Calculated properties

* cubic InSb(100) on cubic OsSi(100), coincidence cell 2: r2SCAN+rVV10 work of separation 2.33 J/m², shortest distance across 2.65 Å, interface dipole -1.05 eV
* cubic NaCl(110) deposited on tetragonal ZnF₂(100): r2SCAN+rVV10 with HSE06 band edges valence offset (film less substrate) 1.18 eV, conduction offset (film less substrate) 1.71 eV
* cubic ZrO₂(111) deposited on hexagonal AlN(0001)A: r2SCAN+rVV10 with HSE06 band edges valence offset (film less substrate) -0.895 eV, conduction offset (film less substrate) -1.54 eV
* Fd-3m La2Hf2O7(110) on Pm-3m PbTiO3(110): r2SCAN+rVV10 with HSE06 band edges valence offset (film less substrate) -0.679 eV, conduction offset (film less substrate) 2.52 eV
* C2/c LuNbO4(110) on P42/mnm ZnF2(100): r2SCAN+rVV10 work of separation 1.25 J/m², shortest distance across 1.94 Å, interface dipole -1.45 eV
* TiTaC (space group Pnma), partner: sapphire(0001), face: (2 1 0): DFT (r2SCAN) work of adhesion to sapphire(0001) by r2SCAN 2.31 J/m², wetting ratio with sapphire(0001) by r2SCAN 0.35, energy of the interface with sapphire(0001) by r2SCAN 2.86 J/m²
* orthorhombic SrRuO₃(100) on cubic Mg₂GeO₄(110): r2SCAN+rVV10 (remark: this method failed a lab check: work of separation) work of separation 3.11 J/m²
* Fm-3m SrF2(111) on P4/nmm LaOF(101): r2SCAN+rVV10 work of separation 1.24 J/m², shortest distance across 2.49 Å, interface dipole -0.105 eV
* GaN–Al₂O₃ interface: dielectric-dependent PBE0 (remark: a learned potential made the glass) theoretical insulator gap 7.25 eV
* cubic LaN(100) on rhombohedral LaAlO₃(01-12): r2SCAN+rVV10 shortest distance across 2.30 Å
* cubic KZnF₃(100) on hexagonal CuAlO₂(10-10): r2SCAN+rVV10 work of separation 1.02 J/m², shortest distance across 1.87 Å, interface dipole -1.22 eV
* cubic ScS(100) on hexagonal NbSe₂(0001): r2SCAN+rVV10 work of separation 1.39 J/m², shortest distance across 2.56 Å, contact potential -2.93 eV
* cubic Au(110) on trigonal CaMg₂Bi₂(0001): r2SCAN+rVV10 (remark: this method failed a lab check: work of separation) work of separation 1.99 J/m²
* Mo4 O12 Sr3 (space group Im-3m): DFT (r2SCAN) net moment 0.00 μB/atom
* trigonal PtSe₂(0001) on orthorhombic InGaN₂(010) [wurtzite (10-10)]: r2SCAN+rVV10 shortest distance across 2.67 Å, interface dipole 0.132 eV
* P63/mmc WSe2(0001) on P-3m1 MgAl2C2(0001): r2SCAN+rVV10 with HSE06 band edges valence offset (film less substrate) -0.820 eV, conduction offset (film less substrate) -1.93 eV
* cubic HfN(100) on orthorhombic ZrSi₂(010): r2SCAN+rVV10 shortest distance across 2.78 Å, contact potential -3.25 eV
* GaN–Al₀.₅Zr₀.₅O₁.₅N₀.₁₇ interface: dielectric-dependent PBE0 (remark: a learned potential made the glass) theoretical insulator gap 5.36 eV
* Fm-3m NaCl(100) on P-4m2 InGaP2(001) [zincblende (100)]: r2SCAN+rVV10 work of separation 0.518 J/m², shortest distance across 2.96 Å, interface dipole -1.21 eV
* P63/mmc Ti(0001) on C2/c CaAl4O7(11-1): r2SCAN+rVV10 shortest distance across 2.03 Å
* CoSi on InAs(110): DFT (r2SCAN) interface energy 1.82 J/m²
* Pnma TiSi(210) on Pna21 BeSiN2(010): r2SCAN+rVV10 shortest distance across 2.02 Å, interface dipole -0.0834 eV
* cubic NaBr(100) deposited on cubic CaSe(100): r2SCAN+rVV10 with HSE06 band edges valence offset (film less substrate) -2.24 eV, conduction offset (film less substrate) 0.252 eV
* interface between Ir₃Sr and Al₂O₃: DFT (r2SCAN) (remark: a learned potential made the glass) work function of the parted electrode 2.49 eV, unrelaxed work of separation 1.87 J/m²
* Ge1 Ti2 (space group P-62m): DFT (r2SCAN) energy of formation -0.67 eV/atom
* P-3m1 MgBr2(0001) on Cmce P(010): r2SCAN+rVV10 work of separation 0.230 J/m², shortest distance across 3.61 Å, interface dipole -0.111 eV
* cubic BN(110) on tetragonal GeO₂(110): r2SCAN+rVV10 work of separation 0.198 J/m², shortest distance across 1.47 Å, interface dipole 0.939 eV
* Al1 Ga1 N4 Ti1 Zn1 (space group Pc): DFT (r2SCAN) net moment 0.00 μB/atom
* Fm-3m NaBr(110) on Fm-3m SnF3(100), fit 2: r2SCAN+rVV10 work of separation 0.492 J/m², shortest distance across 2.35 Å, interface dipole -1.21 eV
* NiAl(110)/BaO-terminated BaZrO₃(001) (cubic perovskite structure) stack: r2SCAN+rVV10 spacing 2.72 Å
* Fd-3m LaPt2(110) on Fm-3m CaF2(110): r2SCAN+rVV10 with HSE06 band edges (remark: this method failed a lab check: a barrier's change between two metals on one substrate) electron barrier 2.82 eV, hole barrier 6.67 eV
* ZnO/Zn₀.₈₇₅Mg₀.₁₂₅O heterostructure, pseudomorphic on ZnO(10−10): HSE06 + spin-orbit coupling (remark: this method failed a lab check: barrier for holes) hole barrier from the first layer into the second 0.105 eV